Computed values

Within LAK, hexagonal Sc2LuAlO6 (P-6m2) (external pressure of 1.5 GPa) is found to have an electron effective mass m* of 0.63 m_0. orthorhombic SnPbZr2O6 (Pmm2) was studied in DFT (PBE), where its electron effective mass m* equals 0.36 m_0. trigonal TiO2 (P3121) was studied in GFN1-xTB (tight binding), where its electron effective mass m* equals 2.01 m_0. In experiments on TiO2 (anatase, I41/amd), the electron mass is 1 m_e (smallest effective mass, slightly oxygen-deficient). α-MgH2 (P42/mnm) (external pressure of 4 GPa) was studied in PBE+D4, where its electron effective mass m* equals 0.53 m_0. monoclinic ordered Ga0.5Al1.5O3 (Cm) (-1% axial strain in the [100] direction) was studied in DFT (PBE), where its electron effective mass m* equals 0.35 m_0. A sheet of InGaS2 was studied in GLLB-SC, where its electron effective mass m* equals 0.24 m_0. t-Se (uniaxial [11-20] strain of -2.25%, laterally clamped) was studied in r2SCAN+rVV10, where its electron effective mass m* equals 0.19 m_0. monoclinic LaLuNb2O8 (C2) was studied in DFT (PBE) (remark: doubtful), where its electron effective mass m* equals 1.62 m_0. Within DFT (PBE), rhombohedral Te3MoO12 (R-3) ((0001)-plane biaxial strain: +1%) is found to have an electron effective mass m* of 0.64 m_0. Within DFT (PBEsol), trigonal Ba3MgNb2O9 (P-3m1) (external pressure of 5 GPa) is found to have an electron effective mass m* of 0.70 m_0. Within AM05, MgZnO2 (Pm) is found to have an electron effective mass m* of 0.27 m_0. Within DFT-LDA, corundum (Al2O3) ((0001)-plane biaxial strain: -2.4%) is found to have an electron effective mass m* of 0.42 m_0.